TiN(100) (clean surface), reaction MoCl5 → MoCl4* + Cl* at a full inhibitor layer of benzaldehyde (bound by benzaldehyde → benzaldehyde*; 2.2 per nm²), less one molecule per cell,, surface cell area 1.78 nm² by r²SCAN+rVV10 (remark: not checked against measurements; its electronic state is in doubt; other bonds change too; the inhibitors move aside, over an unknown barrier) => reaction energy before product desorption, relative to the separated reactants -5.70 eV
amorphous HfO₂ with 6.7 OH/nm², reaction O-H* + GaMe3 → O-GaMe2* + CH4 (GaMe3 = trimethylgallium) at a full inhibitor layer of butanethiol (bound by BuSH + OH* → C4H9S* + H2O; 3.3 per nm²), in-plane cell area 1.19 nm², pressure of the gas 10 Pa by transition-state theory on HSE06-D3(BJ)//r²SCAN+rVV10 (remark: not checked against measurements; one patch of a glass that a learned potential made; with estimated vibrations) => Arrhenius activation energy of the reaction from the adsorbed state at 250 °C 1.22 eV, log k (base 10, k in s⁻¹) for the surface reaction from the adsorbed state at 250 °C 1.4, log10(k_rev/s⁻¹) at 250 °C -0.7, Arrhenius activation energy of the gaseous product's desorption step, 250 °C 0.11 eV, base-10 logarithm of the product desorption rate constant in s⁻¹ at 250 °C 11.5, log10 of the reactive sticking probability at 250 °C -8.7
amorphous SiO₂ with 4.1 OH/nm², reaction O-H* + MoCl5 → O-MoCl4* + HCl at a full inhibitor layer of phenol (bound by phenol + OH* → C6H5O* + H2O; 4.1 per nm²), less one molecule per cell,, in-plane cell area 1.45 nm², pressure of the gas 10 Pa by transition-state theory on r²SCAN+rVV10 (remark: not checked against measurements; one patch of a glass that a learned potential made; the slab has a lower form; with estimated vibrations) => log10 of the net rate per site in s⁻¹ at 250 °C, for this reaction in the absence of competing ones -16.0, log10 of the net rate per site in s⁻¹ at 400 °C, for this reaction in the absence of competing ones -12.6, log10 of the net rate per site in s⁻¹ at 550 °C, for this reaction in the absence of competing ones -10.4
clean W(110), reaction [C4H9S]* + TaCl5 → Cl* + [C4H9S]TaCl4 at a full inhibitor layer of butanethiol (bound by BuSH → C4H9S* + ½ H2; 6.1 per nm²), less one molecule per cell,, in-plane cell area 1.48 nm², pressure of the gas 10 Pa by transition-state theory on r²SCAN+rVV10 (remark: not checked against measurements; from a constrained structure, not a true saddle; other bonds change too; the adsorbed precursor is ionized, so this holds only at about one per cell; the reference layer relaxed to a lower form; the top may be a constrained point on the way into the layer; with estimated vibrations) => Arrhenius activation energy of the reaction from the adsorbed state at 400 °C 0.88 eV, base-10 logarithm of the Arrhenius A factor for reaction from the adsorbed precursor state in s⁻¹ at 400 °C 12.4, log k (base 10, k in s⁻¹) for the surface reaction from the adsorbed state at 400 °C 5.9